Computed values

Compound; Symmetry; System; Functional; Remark; Result
(010) monoclinic VZrS4 surface; Pc, no. 7; 18.1 Å film; hybrid DFT (HSE06); -; ionization potential 5.72 eV
Ta4Nb2MoWCo4; Amm2; -; hybrid DFT (HSE06); -; V/N 14.8 Å³/atom
AuNbS3; Cmcm; neutral S interstitial, 30-atom cell, from the pure elements; OFR2; doubtful: it includes the strain energy of another functional's geometry; E_form 1.83 eV
CuHfSc; -; thin film exposing the (100) face, about 8 Å thick, with Au for the outermost Cu; DFT (r2SCAN); -; vacuum work function 3.50 eV